Calculated properties

An O atom (bonded to 1 In, 2 Ga and 1 Zn; 2.50 Å from the defect) at an O vacancy (charge +2; the missing O was bonded to 2 In, 1 Ga and 1 Zn; nearest metals Ga at 2.1 Å, In at 2.3 Å, Zn at 2.5 Å, In at 2.7 Å and Ga at 3.6 Å) in In-Ga-Zn oxide (amorphous, 1:3:2 metal atomic ratio) was studied in DFT (r2SCAN) (remark: such values missed their lab check; a learned potential made the glass; includes a lasting rearrangement of the glass; the sign means little, as η is near 1), where its quadrupole coupling C_Q of ¹⁷O equals 1.17 MHz and its field-gradient asymmetry η equals 0.92.
Within r2SCAN on HSE06 geometries, carbon incorporated on the silicon sublattice in alpha-quartz SiO2 (P3221, no. 154) (charge -1, spin 1/2, about C1 symmetry, nucleus: O with 1 C at 1.36 Å and 1 Si at 1.63 Å, 1.36 Å from the atom with the most spin, the higher in isotropic coupling's size of 2 such) (remark: this charge is never the stable one; in a test radical the isotropic part was over 25% off the all-electron value) is found to have an isotropic ¹⁷O hyperfine coupling a of -13.4 MHz and an axial ¹⁷O hyperfine coupling b (A∥ = a + 2b) of -17.0 MHz.
Within DFT (r2SCAN), an In atom (bonded to 4 O and 1 H; to 5 O without the defect; 2.23 Å from the defect) at an O vacancy holding one H (charge -1; as H on metal; the missing O was bonded to 2 In and 1 Ga; nearest metals Ga at 1.8 Å, In at 2.2 Å, Zn at 2.7 Å, Ga at 3.0 Å and In at 3.2 Å) in low-density a-InGaZnO4 (ρ = 4.75 g/cm³) (remark: not checked against measurements; a learned potential made the glass; it may ionize in a larger cell; metals trap two of the electrons, and in HSE06 such forms are almost never as stable as charge +1; without the cell's charged background, about 0.2 eV higher per unit of positive charge; with the core hole its sign may differ) is found to have an initial-state In 1s binding-energy shift (relative to its element's mean in the defect-free film) of 0.21 eV and an initial-state In 1s binding-energy shift (relative to the same atom without the defect) of 0.53 eV.
Ca-doped, O-deficient anatase TiO2 (2 Ca_Ti + 2 V_O in 8 f.u.) (space group P-1, lowest-energy configuration sampled, fully relaxed at zero pressure, a ≤ b in the parent anatase frame, single domain, strain held fixed, 0 K) was studied in DFT (PBEsol) (remark: the same calculation in r2SCAN+rVV10 missed its lab check; the anatase cell is probably only metastable; the anatase cell is partly reconstructed), where its mean static permittivity equals 13.9, its static permittivity along a equals 13.7, its static permittivity along b equals 11.4 and its static permittivity along c equals 16.5.
Within LDA on r2SCAN+rVV10 geometries, a free-standing (011) film of 12 cation layers cut from polar orthorhombic (Pca21) HfO2 (polar axis c, 1×2 cell, with 1 × (O²⁻ added on the positive face and O²⁻ taken off on the negative face) per 74 Å² cell) (remark: not checked against measurements) is found to have a surface energy (mean of both faces) of 1.85 J/m2, an energy relative to the bulk monoclinic (P21/c) phase of 405.8 meV per cation, an energy of the crystal that it was cut from relative to the bulk monoclinic (P21/c) phase of 48.6 meV per cation, an energy change from the bare film (per pair of charges put on the faces, negative if favorable) of -3.684 eV and a vacuum level at the polarization's positive face minus that at its negative face of -0.05 eV.
Within scalar-relativistic PBE0, a two-atom system of uncharged Nb and Rh in free space (most stable electronic state found, E = 0 for the dissociated atoms) (remark: not checked against measurements) is found to have an interaction energy (0.3 Å apart) of 10894.4 eV, an interaction energy (0.35 Å apart) of 7450.3 eV, an interaction energy (0.4 Å apart) of 5226.3 eV, an interaction energy (0.45 Å apart) of 3672.5 eV, an interaction energy (0.5 Å apart) of 2663.5 eV and an interaction energy (0.6 Å apart) of 1511.1 eV.
Interstitial tungsten in diamond cubic Si (spin magnetic moments of 1 and 0 μB in charge states +1 and 0, respectively) was studied in hybrid DFT (HSE06) (remark: such barriers missed their lab check, and real ones can be far lower), where its Marcus capture barrier (hole capture at charge 0) equals 0.21 eV.
Within RPBE on rescaled r2SCAN geometries, an additional H atom in a-Ti35Si22N43 (before zero-point correction, for one supercell, atom in its lowest-energy position 1.82 Å, 1.90 Å and 2.07 Å from three nearby Ti atoms) (remark: not checked against measurements; a learned potential made the glass) is found to have a solution energy at the most stable site (per atom, from H2 gas) of -0.33 eV.
gaseous ReCl4 (name: rhenium tetrachloride) was studied in r2SCAN-D4//ωB97X-D3(BJ) (remark: not checked against measurements), where its vertical ionization energy equals 8.45 eV, its adiabatic ionization energy equals 7.94 eV, its vertical electron affinity equals 2.27 eV, its adiabatic electron affinity equals 3.27 eV and its anion vertical detachment energy equals 4.01 eV.
Within B3LYP-D4/C-PCM, the second transition state in the aqueous oxidation of the Si-C bond of Si(OH)3-CH3 (a cluster model of a low-k organosilicate) by H2SO5 (3 further explicit waters, etchant at 1 mol/L, its parts already together, multistep oxidation; at this point: C-O forms, Si-C breaks, O-O breaks and 2 H transfers) is found to have a Si-C distance (bond to the leaving group) of 2.040 Å and a magnitude of the imaginary frequency of 538 cm-1.
Within r2SCAN+SOC + Boltzmann transport with a constant mean free path, Hf2S (P63/mmc, no. 194) (DFT-r2SCAN optimised crystal structure) (remark: not checked against measurements) is found to have a transverse orbital magnetoresistance Δρ/ρ (averaged over three axes, with field times mean free path at 100 T nm) of 0.43 %, a transverse orbital magnetoresistance Δρ/ρ (averaged over three axes, with field times mean free path at 1000 T nm) of 22 %, a longitudinal orbital magnetoresistance Δρ/ρ (averaged over three axes, with field times mean free path at 100 T nm) of 0.088 % and a longitudinal orbital magnetoresistance Δρ/ρ (averaged over three axes, with field times mean free path at 1000 T nm) of 3.8 %.
the reaction Zr(MeCp)* → Zr* + (MeCp)* on Si-terminated ZrSi2(021) (axes c < a < b) was studied in r2SCAN+rVV10//rev-vdW-DF2 (remark: this method puts whole depositions too far uphill), where its reaction energy (each species adsorbed separately) equals 1.90 eV.